Computed values

wurtzite AlN [P63mc], Zr on Al's site next to interstitial H, charge -1, spin 1/2, about Cs symmetry, nucleus: N with 4 Al at 1.83 to 1.92 Å, 3.63 Å from the atom with the most spin; HSE06 hybrid DFT; isotropic ¹⁴N hyperfine coupling a 10.4 MHz; axial ¹⁴N hyperfine coupling b (A∥ = a + 2b) 0.85 MHz; quadrupole coupling eQVzz/h of ¹⁴N -0.81 MHz; field-gradient asymmetry η 0.07; net spin on the atom (in its Voronoi cell) 0.021 electrons; net s spin on the atom (in its PAW sphere) 0.003 electrons